Calculated properties

[r²SCAN] CoNiSi4 (R-3m): average volume per atom = 12.7 Å3/atom